First-principles data

crystal, case, functional, remark, "Ea for desorption of the gaseous product (Arrhenius, 250 °C) [eV]", base-10 logarithm of the product desorption rate constant in s⁻¹ at 250 °C
"methylated a-SiO2 representing SiOCH, with surface densities of 2.8 nm⁻² for Si-CH3 and 1.4 nm⁻² for OH", "reaction O-H* + Hf(NMe2)4 → O-Hf(NMe2)3* + HNMe2 (Hf(NMe2)4 = tetrakis(dimethylamido)hafnium), at a gas pressure of 10 Pa, in a 1.45 nm² simulation cell", transition-state theory on HSE06-D3(BJ)//r2SCAN+rVV10, not checked against measurements; an upper limit; one patch of a glass that a learned potential made; the slab may have a lower form, 0.62, 11.7